1. bare ruthenium(0001), tricarbonyl(2,3-dimethylbutadiene)ruthenium adsorbed on a full inhibitor layer of bis(dimethylamino)dimethylsilane (bound by SiMe2(NMe2)2 → SiC6H17N2* + ½ H2; 1.9 per nm²), less one molecule per cell,, 1.57 nm² cell, gas at 10 Pa: transition-state theory on optB88-vdW//r2SCAN+rVV10 (remark: not checked against measurements; with estimated vibrations) log10 of the equilibrium site occupancy (fraction of sites) by the intact molecule at 250 °C, neglecting reactions 0.0
2. amorphous SiO₂ with 4.1 OH/nm², MoCl5 adsorbed on a full inhibitor layer of butyltrihydroxysilane (bound by Si(nBu)(OH)3 + H* → SiC4H11O2* + H2O; 2.8 per nm²), less one molecule per cell,, 1.45 nm² cell, gas at 10 Pa: transition-state theory on r2SCAN+rVV10 (remark: not checked against measurements; one patch of a glass that a learned potential made; the slab has a lower form; with estimated vibrations) log10 of the equilibrium site occupancy (fraction of sites) by the intact molecule at 400 °C, neglecting reactions -4.3
3. amorphous HfO₂ with 6.7 OH/nm², AsH3 adsorbed, 1.19 nm² cell, gas at 10 Pa: transition-state theory on r2SCAN+rVV10 (remark: not checked against measurements; one patch of a glass that a learned potential made) log10 of the equilibrium site occupancy (fraction of sites) by the intact molecule at 250 °C, neglecting reactions -6.3
4. a-Si₃N₄ with an areal density of 4.3 per nm² for NH₂ and 4.3 per nm² for NH, (cyclopentadienyl)tris(dimethylamido)hafnium adsorbed on a full inhibitor layer of 1,2,4-triazole (bound by triazole + NH2* → C2H2N3* + NH3; 3.4 per nm²), less one molecule per cell,, 1.16 nm² cell, gas at 10 Pa: transition-state theory on HSE06-D3(BJ)//r2SCAN+rVV10 (remark: not checked against measurements; one patch of a glass that a learned potential made; the slab has a lower form; with estimated vibrations) log10 of the equilibrium site occupancy (fraction of sites) by the intact molecule at 250 °C, neglecting reactions -4.2
5. bare tungsten(110), TaCl5 adsorbed on a full inhibitor layer of aniline (bound by aniline → C6H6N* + ½ H2; 2.0 per nm²), less one molecule per cell,, 1.48 nm² cell, gas at 10 Pa: transition-state theory on rev-vdW-DF2//r2SCAN+rVV10 (remark: not checked against measurements; with estimated vibrations) log10 of the equilibrium site occupancy (fraction of sites) by the intact molecule at 400 °C, neglecting reactions 0.0
6. amorphous Al2O3 with 7.2 OH per nm², dichlorobis(cyclopentadienyl)hafnium adsorbed, 1.11 nm² cell, gas at 10 Pa: transition-state theory on rev-vdW-DF2//r2SCAN+rVV10 (remark: not checked against measurements; one patch of a glass that a learned potential made; the slab has a lower form) log10 of the equilibrium site occupancy (fraction of sites) by the intact molecule at 250 °C, neglecting reactions -4.0
7. bare molybdenum(110), bis(ethylcyclopentadienyl)ruthenium adsorbed on a full inhibitor layer of pyridine (bound by pyridine → C5H4N* + ½ H2; 4.6 per nm²), less one molecule per cell,, 1.54 nm² cell, gas at 10 Pa: transition-state theory on optB88-vdW//r2SCAN+rVV10 (remark: not checked against measurements; with estimated vibrations) log10 of the equilibrium site occupancy (fraction of sites) by the intact molecule at 250 °C, neglecting reactions -4.6
8. clean TiN (100) facet, tricarbonyl(trimethylenemethane)ruthenium adsorbed on a full inhibitor layer of trimethoxy(propyl)silane (bound by Si(nPr)(OMe)3 → SiC5H13O2* + CH3O*; 1.7 per nm²), less one molecule per cell,, 1.78 nm² cell, gas at 10 Pa: transition-state theory on r2SCAN+rVV10 (remark: not checked against measurements; with estimated vibrations) log10 of the equilibrium site occupancy (fraction of sites) by the intact molecule at 250 °C, neglecting reactions 0.0
9. bare Pt(111), MoCl5 adsorbed on a full inhibitor layer of ethanol (bound by EtOH → C2H5O* + ½ H2; 4.2 per nm²), 1.67 nm² cell, gas at 10 Pa: transition-state theory on rev-vdW-DF2//r2SCAN+rVV10 (remark: not checked against measurements; the reference layer relaxed to a lower form; with estimated vibrations) log10 of the equilibrium site occupancy (fraction of sites) by the intact molecule at 400 °C, neglecting reactions -8.8
10. hydroxylated monoclinic ZrO₂(1̄11) with 4.5 bridging OH nm⁻², tricarbonyl(trimethylenemethane)ruthenium adsorbed on a full inhibitor layer of butanal (bound by butanal + H* → C4H9O*; 3.0 per nm²), less one molecule per cell,, 1.33 nm² cell, gas at 10 Pa: transition-state theory on rev-vdW-DF2//r2SCAN+rVV10 (remark: not checked against measurements; with estimated vibrations) log10 of the equilibrium site occupancy (fraction of sites) by the intact molecule at 250 °C, neglecting reactions -7.0